Calculated properties

Task: estimate the PBEsol on HSE06 geometries result for Ge_La–V_La in A-lanthanum(III) oxide (charge -1, spin 1/2, about C1 symmetry, nucleus: La with 7 O at 2.35 to 2.69 Å, 2.69 Å from the atom with the most spin) (remark: this charge is never the stable one; the isotropic part lacks core polarization).
Answer: isotropic hyperfine constant a_iso of ¹³⁹La -10.1 MHz and axial component T of the ¹³⁹La A-tensor (A∥ = a_iso + 2T) -1.09 MHz